At the RPBE on rescaled rev-vdW-DF2 geometries level, substitutional B at the Ta site 0.8 Å below the Si-terminated TaSi$_{2}$(10$\bar{1}$2) surface (B relaxes off the site) (remark: the same calculation in rev-vdW-DF2 missed its lab check on pure metals; a host atom moved far off its site; metastable, as the impurity lies lower away from the site; reference state: metastable, as the impurity lies lower away from the site) shows a ΔE$_{seg}$ (this site minus the equivalent site at 4.2 Å depth) of -1.55 eV.